DFT results

compound	space group	method	formation energy [eV/atom]	experiment
Al3AuLa	I4mm, No. 107	r2SCAN	-0.72	-
TiCaK2O4	Pbcm, No. 57	r2SCAN+rVV10	-2.79	-
ZnNiIn4Al4F30	P-1	r2SCAN+rVV10	-3.11	-
Sc2Ca2O5	P-3m1, No. 164	r2SCAN+rVV10	-3.53	-
Ni2Co2MoNb3Si4	Pm, No. 6	r2SCAN	-0.65	-
Rh3Si	I4/mcm, No. 140	r2SCAN	-0.51	-
LiMgRhSi	F-43m	r2SCAN	-0.53	-
CeGe24Si11O72	P2, No. 3	r2SCAN	-2.15	-
Ac2MgHfO6	R-3	PBE0	-3.45	-
K3RbTe4	Pmm2, No. 25	r2SCAN+rVV10	-0.95	-
IrOs4	I4/m, No. 87	r2SCAN	0.10	-
Ni45Ag14Ge16	P-3	r2SCAN	-0.16	-
Rb2Mg5B4N8	C2/c	r2SCAN	-0.98	-
W16Zr8O63Se	R3, No. 146	r2SCAN	-2.62	-
SnGaS3Cl	R-3, No. 148	r2SCAN+rVV10	-0.72	-
Al23Ge6MoO48	Pm, No. 6	r2SCAN	-2.89	-
BeHgF4	Cmcm, No. 63	r2SCAN	-2.52	-
Co4(HPO2Cl)(H2PO2)3Cl4·4H2O	P1	r2SCAN+U+rVV10	-1.17	-
delafossite AgCoO2	R-3m	r2SCAN+U	-0.94	-
LiTiTa3N5	C2/m	r2SCAN	-1.48	-
Ga8Ir7	Pm-3m, No. 221	r2SCAN	-0.43	-
MgCs2Te2	P42/mnm, No. 136	r2SCAN+rVV10	-1.03	-
YCsTe2	R-3m, No. 166	r2SCAN	-1.67	-
Ga2CaSrLi2N4	P-1, No. 2	PBE0	-0.68	-
CdCaTe2	R-3m, No. 166	r2SCAN+rVV10	-0.91	-
HfZrSe4	P-3m1	r2SCAN+rVV10	-1.56	-
lambda-Ta2O5	-	HSE06	-2.92	Ta2O5 (β, orthorhombic): formation enthalpy -2045.3 kJ/mol
Cd3TeSeS	P3m1, No. 156	r2SCAN+rVV10	-0.65	-
Mn3Sb	P63/mmc, No. 194	r2SCAN	-0.03	-
SnCaN2	P63/mmc, No. 194	HSE06	-0.37	-
Al3WSc2	P4/mmm, No. 123	r2SCAN	-0.23	-
Cu3Ni2Ce	P6/mmm, No. 191	PBEsol	-0.21	-